Computed values

amorphous InGaZnO4 of low density (5.53 g/cm³), In atom (bonded to 6 O; to 5 O without the defect; 2.69 Å from the defect) at interstitial H (charge +1; as a hydroxyl; nearest metals Zn at 2.6 Å, In at 2.7 Å, In at 2.8 Å, Ga at 3.2 Å and Ga at 3.2 Å) by HSE06 on r²SCAN geometries (remark: such values missed their lab check, which had only other elements; a learned potential made the glass; includes a lasting rearrangement of the glass) → C_Q(¹¹⁵In) -348 MHz